Simulation summary

| Formula | Space group | Case | Theory | Remark | Result |
|---|---|---|---|---|---|
| RhIrCu2B2 | Cc | slab: large | DFT-r2SCAN | −0.59 eV and −0.93 eV on other faces | H2O adsorption energy (r2SCAN) -0.67 eV |
| (011) MnP-type IrSi surface | Pnma | slab: large | DFT-r2SCAN | - | H2O adsorption energy (r2SCAN) -0.75 eV; NH3 adsorption energy (r2SCAN) -1.25 eV; H2O adsorption energy minus NH3 adsorption energy with the r2SCAN meta-GGA functional 0.50 eV |